Computed values

[HSE06] A-La2O3, +3% uniaxial strain along [11-20]: calculated smallest direct gap = 5.449 eV; vs lab value: La2O3 (C-form, Ia-3): optical gap 5.6 eV (film, onset of strong absorption, UV absorption edge)
[mBEEF] BSF [Amm2]: calculated smallest direct gap = 3.566 eV
[PBEsol] β-Ge3N4, -3% biaxial strain in the (10-10) plane, other dimensions held: calculated smallest direct gap = 2.640 eV
[HSE12s] SrMg2Bi2 [P-3m1]: calculated smallest direct gap = 1.126 eV
[RS-DDH] MgTlBiCl6 [P312], +2.4% biaxial strain in the (11-20) plane, other dimensions held: calculated smallest direct gap = 5.654 eV
[HSE06] Li2InAlSe2S2 [C2]: calculated smallest direct gap = 2.995 eV
[GW (G₀W₀@PBEsol)] Ba2TlInBr5Cl [P1], on the lattice of Sr2TlInBr5Cl: calculated smallest direct gap = 4.943 eV
[r2SCANh] wurtzite CdSe [P63mc], +1.12% shear strain between [1-100] and [0001]: calculated smallest direct gap = 1.626 eV; vs lab value: unstrained CdSe (P63mc): band gap 1.7 eV (300 K)
[r2SCAN] RbBiSTe [R3m]: calculated smallest direct gap = 1.745 eV
[HSE06] AlB3As4 [R3m], at 5 GPa: calculated smallest direct gap = 1.773 eV
[HSE06] SnGe4Se4Te [R3m], -0.75% biaxial strain in the (0001) plane: calculated smallest direct gap = 0.669 eV, energy relative to the unstrained cell = 0.760 meV/atom, mean in-plane stress, positive in tension = -0.645 GPa
[LDA (VWN)+SOC] GeSi3 [Pmmn]: calculated smallest direct gap = 0.571 eV
[HSE06] B2PAs [P-4m2]: calculated smallest direct gap = 2.004 eV
[TASK] Cs2HgClBr3 [Immm]: calculated smallest direct gap = 3.026 eV
[r2SCAN-L] CsLi2TeBr [I4mm]: calculated smallest direct gap = 3.120 eV
[MVS] Mg2CdO3 [P-3m1]: calculated smallest direct gap = 3.136 eV